Crystal	Case	Theory	Remark	Relative decrease in lattice thermal conductivity κ$_{L}$ at 300 K [%]	Defect-induced thermal resistivity at 300 K [m K/kW]
B3 AlP	nitrogen atom occupying a phosphorus lattice site ($\mathrm{N_{P}}$), neutral, defect concentration 1 × 10²⁰ cm⁻³	PBEsol (partly with r²SCAN force constants) + T-matrix and Boltzmann transport	the same calculation in r2SCAN missed its lab check	26	4.3